Computed values

## rhodium aluminide [Pm-3m, cubic], vacancy-assisted Cu migration, on Al's site, paired with a vacancy of Al
RPBE on r2SCAN geometries results
remark: not checked against measurements
binding energy of the solute–vacancy pair (positive values mean binding): -0.14 eV